Relaxed structures from a DFT study of these cases:
- Sb in place of one N atom in the top plane of the N-terminated ε-TaN(10-11) surface
- Sb in place of one N atom 0.8 Å below the N-terminated ε-TaN(10-11) surface
- Sb in place of one N atom 4.8 Å below the N-terminated ε-TaN(10-11) surface

They can include metastable forms, forms that only their symmetry keeps from distorting, and reference structures, such as a clean host or a free molecule. Many lattices were held, and may come from another functional. Learned potentials proposed many of the starting structures, and made any amorphous part.

A slab (44 N, 1 Sb and 45 Ta atoms), relaxed in rev-vdW-DF2 with the first 33 atoms held:
90
Lattice="9.488 0 0 -3.4012 8.8574 0 0 0 25.2" pbc="T T F"
N 0.359 2.33 5.5
N 5.551 5.282 5.5
N 1.255 8.235 5.5
Ta 6.535 0.306 6.053
Ta 2.239 3.258 6.053
Ta -2.057 6.211 6.053
Ta 0.359 0.523 6.462
N 7.238 2.316 6.462
Ta 5.551 3.475 6.462
N 2.942 5.268 6.462
Ta 1.254 6.428 6.462
N -1.355 8.221 6.462
Ta 3.671 0.74 6.87
Ta -0.625 3.692 6.87
Ta 4.566 6.645 6.87
N 3.864 2.828 7.423
N -0.433 5.78 7.423
N 4.759 8.732 7.423
N 5.551 0.68 7.949
N 1.254 3.633 7.949
N 6.446 6.585 7.949
Ta 7.431 1.608 8.502
Ta 3.134 4.561 8.502
Ta -1.162 7.513 8.502
N 2.942 0.666 8.91
Ta 1.254 1.825 8.91
N -1.355 3.619 8.91
Ta 6.446 4.778 8.91
N 3.837 6.571 8.91
Ta 2.15 7.73 8.91
Ta 4.566 2.043 9.318
Ta 0.27 4.995 9.318
Ta 5.462 7.948 9.318
N -0.429 1.179 9.877
N 4.762 4.13 9.878
N 0.467 7.084 9.879
N 6.446 1.981 10.405
N 2.147 4.933 10.405
N -2.144 7.884 10.406
Ta 4.028 5.866 10.949
Ta 8.329 2.918 10.951
Ta -0.264 8.82 10.952
Ta 6.449 0.177 11.36
N 3.839 1.972 11.37
Ta 2.154 3.128 11.36
N -0.459 4.926 11.372
Ta -2.142 6.082 11.363
N 4.732 7.877 11.362
Ta 0.278 0.397 11.769
Ta 5.465 3.349 11.776
Ta 1.164 6.301 11.778
N 0.47 2.49 12.323
N 5.656 5.441 12.322
N 1.363 8.393 12.323
N 2.16 0.328 12.858
N 7.35 3.293 12.85
N 3.045 6.241 12.851
Ta 4.041 1.268 13.423
Ta -0.262 4.219 13.424
Ta 4.923 7.167 13.409
N 9.039 0.316 13.787
Ta 7.365 1.478 13.8
N 4.743 3.27 13.816
Ta 3.056 4.429 13.813
N 0.432 6.225 13.819
Ta -1.256 7.387 13.84
Ta 1.169 1.685 14.225
Ta 6.356 4.654 14.224
Ta 2.056 7.608 14.23
N 5.677 0.845 14.763
N 1.365 3.789 14.765
N 6.516 6.74 14.751
N 3.061 1.591 15.307
N -1.249 4.563 15.316
N 3.927 7.511 15.299
Ta 4.964 2.639 15.891
Ta 0.67 5.584 15.891
Ta 5.785 8.539 15.856
Ta 8.216 2.713 16.228
Ta 3.894 5.661 16.222
Ta -0.349 8.619 16.249
N 0.455 1.632 16.27
N 5.625 4.614 16.29
N 1.345 7.585 16.277
Ta 6.384 0.157 16.568
Ta 2.074 3.067 16.569
Ta -2.277 6.032 16.557
N 6.557 2.052 17.116
N 2.247 4.976 17.116
Sb -2.149 8.029 18.4

A slab (44 N, 1 Sb and 45 Ta atoms), relaxed in rev-vdW-DF2 with the first 33 atoms held:
90
Lattice="9.488 0 0 -3.4012 8.8574 0 0 0 25.2" pbc="T T F"
N 0.359 2.33 5.5
N 5.551 5.282 5.5
N 1.255 8.235 5.5
Ta 6.535 0.306 6.053
Ta 2.239 3.258 6.053
Ta -2.057 6.211 6.053
Ta 0.359 0.523 6.462
N 7.238 2.316 6.462
Ta 5.551 3.475 6.462
N 2.942 5.268 6.462
Ta 1.254 6.428 6.462
N -1.355 8.221 6.462
Ta 3.671 0.74 6.87
Ta -0.625 3.692 6.87
Ta 4.566 6.645 6.87
N 3.864 2.828 7.423
N -0.433 5.78 7.423
N 4.759 8.732 7.423
N 5.551 0.68 7.949
N 1.254 3.633 7.949
N 6.446 6.585 7.949
Ta 7.431 1.608 8.502
Ta 3.134 4.561 8.502
Ta -1.162 7.513 8.502
N 2.942 0.666 8.91
Ta 1.254 1.825 8.91
N -1.355 3.619 8.91
Ta 6.446 4.778 8.91
N 3.837 6.571 8.91
Ta 2.15 7.73 8.91
Ta 4.566 2.043 9.318
Ta 0.27 4.995 9.318
Ta 5.462 7.948 9.318
N -0.43 1.182 9.873
N 4.762 4.13 9.878
N 0.467 7.082 9.88
N 6.447 1.98 10.407
N 2.146 4.933 10.407
N -2.143 7.884 10.402
Ta 4.024 5.866 10.945
Ta 8.329 2.919 10.956
Ta -0.261 8.82 10.95
Ta 6.446 0.176 11.362
N 3.843 1.972 11.371
Ta 2.157 3.13 11.367
N -0.462 4.925 11.379
Ta -2.145 6.081 11.358
N 4.729 7.878 11.354
Ta 0.282 0.4 11.756
Ta 5.466 3.348 11.778
Ta 1.162 6.298 11.785
N 0.468 2.497 12.324
N 5.654 5.435 12.315
N 1.365 8.389 12.332
N 2.164 0.335 12.841
N 7.348 3.287 12.862
N 3.039 6.231 12.857
Ta 4.049 1.269 13.424
Ta -0.269 4.221 13.448
Ta 4.912 7.162 13.389
N 9.043 0.316 13.755
Ta 7.366 1.477 13.818
N 4.741 3.276 13.822
Ta 3.037 4.417 13.808
N 0.427 6.224 13.837
Ta -1.253 7.388 13.826
Ta 1.186 1.685 14.213
Ta 6.357 4.66 14.231
Ta 2.053 7.615 14.24
N 6.516 6.726 14.716
N 5.673 0.836 14.779
N 1.351 3.784 14.771
N 3.076 1.59 15.302
N 3.927 7.504 15.267
N -1.262 4.57 15.388
Ta 5.857 8.523 15.78
Ta 4.975 2.625 15.884
Ta 0.64 5.601 15.932
Ta 8.245 2.679 16.227
Ta -0.458 8.588 16.19
N 0.526 1.568 16.299
N 5.599 4.615 16.262
Ta 3.887 5.682 16.314
N 1.282 7.621 16.262
Ta 6.447 0.067 16.618
Ta 2.088 3.079 16.559
Ta 7.119 6.096 16.579
N 6.595 2.017 17.1
N 2.202 4.974 17.15
Sb 4.995 7.462 18.332

A slab (44 N, 1 Sb and 45 Ta atoms), relaxed in rev-vdW-DF2 with the first 33 atoms held:
90
Lattice="9.488 0 0 -3.4012 8.8574 0 0 0 25.2" pbc="T T F"
N 0.359 2.33 5.5
N 5.551 5.282 5.5
N 1.255 8.235 5.5
Ta 6.535 0.306 6.053
Ta 2.239 3.258 6.053
Ta -2.057 6.211 6.053
Ta 0.359 0.523 6.462
N 7.238 2.316 6.462
Ta 5.551 3.475 6.462
N 2.942 5.268 6.462
Ta 1.254 6.428 6.462
N -1.355 8.221 6.462
Ta 3.671 0.74 6.87
Ta -0.625 3.692 6.87
Ta 4.566 6.645 6.87
N 3.864 2.828 7.423
N -0.433 5.78 7.423
N 4.759 8.732 7.423
N 5.551 0.68 7.949
N 1.254 3.633 7.949
N 6.446 6.585 7.949
Ta 7.431 1.608 8.502
Ta 3.134 4.561 8.502
Ta -1.162 7.513 8.502
N 2.942 0.666 8.91
Ta 1.254 1.825 8.91
N -1.355 3.619 8.91
Ta 6.446 4.778 8.91
N 3.837 6.571 8.91
Ta 2.15 7.73 8.91
Ta 4.566 2.043 9.318
Ta 0.27 4.995 9.318
Ta 5.462 7.948 9.318
N -0.428 1.178 9.88
N 4.761 4.133 9.874
N 0.468 7.083 9.879
N 6.449 1.979 10.401
N 2.149 4.933 10.407
N -2.148 7.886 10.407
Ta 8.334 2.916 10.95
Ta 4.029 5.871 10.952
Ta -0.267 8.818 10.951
Ta 6.453 0.177 11.361
N 3.838 1.967 11.363
Ta 2.153 3.13 11.362
N -0.457 4.927 11.37
Ta -2.147 6.081 11.361
N 4.733 7.877 11.375
Ta 0.269 0.395 11.784
Ta 5.466 3.344 11.76
Ta 1.17 6.302 11.78
N 0.469 2.49 12.329
N 5.651 5.439 12.311
N 1.368 8.39 12.32
N 7.357 3.296 12.842
N 2.147 0.334 12.852
N 3.053 6.234 12.862
Ta 4.03 1.25 13.406
Ta -0.265 4.228 13.427
Ta 4.928 7.161 13.441
N 9.028 0.322 13.832
Ta 7.352 1.491 13.816
N 4.747 3.235 13.763
Ta 3.088 4.421 13.799
N 0.433 6.234 13.81
Ta -1.264 7.382 13.817
Ta 1.158 1.704 14.238
Ta 6.352 4.641 14.197
Ta 2.063 7.602 14.24
N 1.378 3.808 14.75
N 5.661 0.834 14.751
N 6.522 6.723 14.792
N 3.046 1.62 15.299
N -1.268 4.601 15.293
N 3.946 7.467 15.361
Ta 4.921 2.668 15.843
Ta 0.686 5.623 15.882
Ta 5.835 8.566 15.904
Ta -0.423 8.624 16.228
N 0.417 1.714 16.284
Ta 8.169 2.786 16.285
Ta 4.035 5.557 16.261
N 1.324 7.613 16.29
Ta 2.076 3.129 16.544
Ta 6.375 0.158 16.554
Ta -2.17 6.051 16.605
N 6.479 2.07 17.122
N 2.302 5.053 17.065
N -2.062 7.967 17.139
Sb 5.835 4.343 18.277

A slab (44 N, 1 Sb and 45 Ta atoms), relaxed in rev-vdW-DF2 with the first 33 atoms held:
90
Lattice="9.488 0 0 -3.4012 8.8574 0 0 0 25.2" pbc="T T F"
N 0.359 2.33 5.5
N 5.551 5.282 5.5
N 1.255 8.235 5.5
Ta 6.535 0.306 6.053
Ta 2.239 3.258 6.053
Ta -2.057 6.211 6.053
Ta 0.359 0.523 6.462
N 7.238 2.316 6.462
Ta 5.551 3.475 6.462
N 2.942 5.268 6.462
Ta 1.254 6.428 6.462
N -1.355 8.221 6.462
Ta 3.671 0.74 6.87
Ta -0.625 3.692 6.87
Ta 4.566 6.645 6.87
N 3.864 2.828 7.423
N -0.433 5.78 7.423
N 4.759 8.732 7.423
N 5.551 0.68 7.949
N 1.254 3.633 7.949
N 6.446 6.585 7.949
Ta 7.431 1.608 8.502
Ta 3.134 4.561 8.502
Ta -1.162 7.513 8.502
N 2.942 0.666 8.91
Ta 1.254 1.825 8.91
N -1.355 3.619 8.91
Ta 6.446 4.778 8.91
N 3.837 6.571 8.91
Ta 2.15 7.73 8.91
Ta 4.566 2.043 9.318
Ta 0.27 4.995 9.318
Ta 5.462 7.948 9.318
N -0.426 1.179 9.879
N 4.76 4.129 9.875
N 0.466 7.085 9.875
N 6.45 1.98 10.405
N 2.146 4.937 10.405
N -2.147 7.883 10.407
Ta 4.026 5.867 10.942
Ta 8.334 2.916 10.955
Ta -0.262 8.819 10.954
Ta 6.461 0.175 11.356
N 3.841 1.972 11.367
Ta 2.158 3.132 11.366
N -0.463 4.93 11.37
Ta -2.158 6.081 11.375
N 4.741 7.876 11.357
Ta 0.283 0.391 11.78
Ta 5.468 3.349 11.773
Ta 1.16 6.311 11.776
N 0.472 2.49 12.328
N 5.626 5.419 12.284
N 1.373 8.401 12.315
N 7.355 3.285 12.85
N 3.041 6.252 12.843
N 2.168 0.311 12.863
Ta 4.044 1.273 13.419
Ta -0.267 4.237 13.428
Ta 4.941 7.157 13.399
N 9.08 0.281 13.828
Ta 7.381 1.478 13.82
N 4.754 3.288 13.818
Ta 3.06 4.44 13.792
N 0.408 6.265 13.803
Ta -1.314 7.365 13.841
Ta 1.179 1.699 14.233
Ta 6.384 4.707 14.192
Ta 2.064 7.629 14.223
N 1.376 3.814 14.75
N 5.665 0.851 14.758
N 3.065 1.619 15.299
N -1.237 4.621 15.319
N 3.985 7.542 15.254
Ta 4.991 2.643 15.875
Ta 0.713 5.603 15.884
Ta 5.893 8.556 15.908
Ta 8.196 2.742 16.21
N 5.691 4.66 16.201
N 1.344 7.586 16.249
Ta -0.401 8.601 16.183
N 0.456 1.704 16.294
Ta 3.968 5.729 16.273
Ta 6.443 0.069 16.619
Ta 2.116 3.119 16.55
Ta -2.248 6.056 16.638
N 6.567 2.026 17.094
N 2.256 5.004 17.111
N -2.001 7.96 17.132
Sb 4.659 7.447 18.446

A slab (44 N, 1 Sb and 45 Ta atoms), relaxed in rev-vdW-DF2 with the first 33 atoms held:
90
Lattice="9.488 0 0 -3.4012 8.8574 0 0 0 25.2" pbc="T T F"
N 0.359 2.33 5.5
N 5.551 5.282 5.5
N 1.255 8.235 5.5
Ta 6.535 0.306 6.053
Ta 2.239 3.258 6.053
Ta -2.057 6.211 6.053
Ta 0.359 0.523 6.462
N 7.238 2.316 6.462
Ta 5.551 3.475 6.462
N 2.942 5.268 6.462
Ta 1.254 6.428 6.462
N -1.355 8.221 6.462
Ta 3.671 0.74 6.87
Ta -0.625 3.692 6.87
Ta 4.566 6.645 6.87
N 3.864 2.828 7.423
N -0.433 5.78 7.423
N 4.759 8.732 7.423
N 5.551 0.68 7.949
N 1.254 3.633 7.949
N 6.446 6.585 7.949
Ta 7.431 1.608 8.502
Ta 3.134 4.561 8.502
Ta -1.162 7.513 8.502
N 2.942 0.666 8.91
Ta 1.254 1.825 8.91
N -1.355 3.619 8.91
Ta 6.446 4.778 8.91
N 3.837 6.571 8.91
Ta 2.15 7.73 8.91
Ta 4.566 2.043 9.318
Ta 0.27 4.995 9.318
Ta 5.462 7.948 9.318
N -0.428 1.178 9.877
N 4.763 4.129 9.879
N 0.467 7.086 9.874
N 6.446 1.983 10.405
N 2.149 4.934 10.403
N -2.145 7.883 10.41
Ta 8.324 2.914 10.949
Ta 4.035 5.865 10.948
Ta -0.264 8.822 10.955
Ta 6.463 0.177 11.348
N 3.838 1.972 11.372
Ta 2.155 3.126 11.354
N -0.47 4.934 11.355
Ta -2.162 6.088 11.396
N 4.744 7.872 11.365
Ta 0.282 0.388 11.774
Ta 5.463 3.352 11.789
Ta 1.161 6.306 11.76
N 0.471 2.482 12.318
N 5.64 5.412 12.322
N 1.378 8.401 12.306
N 3.041 6.243 12.835
N 2.177 0.31 12.865
N 7.34 3.285 12.855
Ta 4.054 1.28 13.43
Ta -0.289 4.218 13.384
Ta 4.966 7.143 13.417
N 9.084 0.277 13.819
Ta 7.392 1.469 13.806
N 4.732 3.294 13.833
Ta 3.031 4.441 13.805
N 0.381 6.267 13.773
Ta -1.326 7.401 13.865
Ta 1.19 1.69 14.229
Ta 2.08 7.608 14.181
Ta 6.359 4.689 14.29
N 5.689 0.854 14.743
N 1.323 3.798 14.731
N -1.273 4.532 15.241
N 3.065 1.693 15.324
N 4.025 7.524 15.292
Ta 0.523 5.556 15.797
Ta 5.914 8.544 15.836
Ta 4.963 2.647 15.919
N 1.336 7.555 16.108
Ta 8.249 2.694 16.189
N 5.483 4.607 16.179
Ta 3.872 5.672 16.208
N 0.54 1.59 16.336
Ta -0.347 8.727 16.271
Ta 6.461 0.107 16.598
Ta 2.014 3.186 16.555
N 6.592 2.05 17.085
N 2.119 5.131 17.299
Sb -1.757 6.634 17.595
Ta 1.423 7.035 18.009
N -0.21 8.119 18.24

A slab (44 N, 1 Sb and 45 Ta atoms), relaxed in rev-vdW-DF2 with the first 33 atoms held:
90
Lattice="9.488 0 0 -3.4012 8.8574 0 0 0 25.2" pbc="T T F"
N 0.359 2.33 5.5
N 5.551 5.282 5.5
N 1.255 8.235 5.5
Ta 6.535 0.306 6.053
Ta 2.239 3.258 6.053
Ta -2.057 6.211 6.053
Ta 0.359 0.523 6.462
N 7.238 2.316 6.462
Ta 5.551 3.475 6.462
N 2.942 5.268 6.462
Ta 1.254 6.428 6.462
N -1.355 8.221 6.462
Ta 3.671 0.74 6.87
Ta -0.625 3.692 6.87
Ta 4.566 6.645 6.87
N 3.864 2.828 7.423
N -0.433 5.78 7.423
N 4.759 8.732 7.423
N 5.551 0.68 7.949
N 1.254 3.633 7.949
N 6.446 6.585 7.949
Ta 7.431 1.608 8.502
Ta 3.134 4.561 8.502
Ta -1.162 7.513 8.502
N 2.942 0.666 8.91
Ta 1.254 1.825 8.91
N -1.355 3.619 8.91
Ta 6.446 4.778 8.91
N 3.837 6.571 8.91
Ta 2.15 7.73 8.91
Ta 4.566 2.043 9.318
Ta 0.27 4.995 9.318
Ta 5.462 7.948 9.318
N -0.432 1.168 9.909
N 4.753 4.126 9.912
N 0.463 7.093 9.892
N 6.412 1.953 10.405
N 2.156 5.078 10.353
N -2.145 7.84 10.406
Ta 8.167 2.977 10.92
Ta 4.033 5.888 10.974
Ta -0.27 8.79 10.999
Ta 2.584 3.273 11.064
Ta 6.427 0.169 11.405
N 3.958 1.874 11.415
N -0.512 4.958 11.404
Ta -2.185 6.065 11.409
N 4.678 7.834 11.412
Ta 5.462 3.33 11.845
Ta 1.124 6.304 11.827
Ta 0.245 0.153 11.856
Sb 0.71 2.575 12.405
N 5.611 5.415 12.395
N 1.357 8.367 12.384
N 7.28 3.303 12.949
N 2.991 6.192 12.92
N 2.159 0.239 12.961
Ta 4.009 1.211 13.523
Ta 4.86 7.11 13.522
Ta -0.475 4.401 13.647
N 8.997 0.208 13.946
Ta 7.365 1.461 13.89
N 4.65 3.231 13.904
Ta 2.973 4.391 13.923
N 0.424 6.248 13.935
Ta -1.293 7.346 13.941
Ta 6.248 4.622 14.344
Ta 2.022 7.586 14.311
Ta 1.164 1.46 14.614
N 5.653 0.825 14.835
N 1.293 3.753 14.947
N 6.48 6.694 14.898
N 3.864 7.461 15.39
N 3.06 1.542 15.509
N -1.356 4.537 15.518
Ta 4.901 2.605 16.008
Ta 0.622 5.589 16.048
Ta 5.743 8.458 16.068
Ta 3.817 5.635 16.336
Ta 8.133 2.646 16.367
N 5.533 4.59 16.404
N 1.3 7.565 16.402
Ta -0.486 8.522 16.402
N 0.38 1.63 16.575
Ta 6.323 0.103 16.655
Ta 2.038 3.086 16.742
Ta 7.16 5.993 16.717
N 6.468 2.002 17.236
N 2.17 4.984 17.28
N -2.155 7.878 17.298
